{"compound": "F-terminated Si(110) (one F per surface Si atom)", "system": "etch step F2(g) → F (on a further Si) + F (on the site's neighbour Si), with the surface's Si-Si parted (the first reaction of F2 near the Si-Si chain bond of (*Si)(*SiF)2SiF), simulation cell of 1.25 nm²", "method": "HSE06-D3(BJ)//r2SCAN+rVV10", "remark": "its k-points omit Γ, so the gap may be too wide", "calculated gap of the thin slab with its surface states (before the step) [eV]": 2.43, "highest occupied level of the slab (before the step, relative to vacuum) [eV]": -7.38, "lowest unoccupied level of the slab (before the step, relative to vacuum) [eV]": -4.95, "calculated gap of the thin slab with its surface states (at the transition state) [eV]": 1.62, "calculated gap of the thin slab with its surface states (with the products adsorbed) [eV]": 2.45}